First-principles data

the gas-phase dissociation HfF4(PH3) → HfF4 + PH3 | PBE0-D3(BJ)//ωB97X-D3(BJ) (remark: not checked against measurements) | bond dissociation energy at 0 K: 0.41 eV
non-crystalline In–Ga–Zn oxide with [In]:[Ga]:[Zn] = 2:1:2, Zn atom (bonded to 5 O; 3.47 Å from the defect) at an O vacancy holding one H (charge +1; as H on metal; the missing O was bonded to 1 In, 1 Ga and 1 Zn; nearest metals Ga at 1.6 Å, Zn at 2.0 Å, In at 2.4 Å, Zn at 3.5 Å and Zn at 3.7 Å) | LAK on r²SCAN geometries (remark: such values missed their lab check; a learned potential made the glass) | quadrupole coupling C_Q of ⁶⁷Zn: -14.4 MHz
aqueous reaction HF + Si(OH)3(C(SiH3)3) → SiF(OH)3 + SiH3(CH(SiH3)2), pure water as a continuum only, non-dissociated solutes at 1 mol/L | DLPNO-CCSD(T)/CBS//B3LYP-D4 plus ωB97M-V/SMD solvation (remark: checked against only a few measurements; the continuum hydrates HF too weakly) | Gibbs energy of reaction at 25 °C: -124.5 kJ/mol
near-interface N-Al3 dangling bond for Al<sub>2</sub>O<sub>3</sub> on Al<sub>0.25</sub>Ga<sub>0.75</sub>N(0001), 1.1 Å into the Al0.25Ga0.75N from interface 2, the N face, (000-1), of Al0.25Ga0.75N against Al2O3, total charge 0, reaction: N• + H2 → N-H + H | HISS (remark: one path at one site in one model; the start was held apart, and is no minimum; the H2 is bound to the site; the released atom ends up bonded, not free; not checked against measurements) | energy of the initial state relative to the neutral dangling bond alone and H2 in the gas: 0.66 eV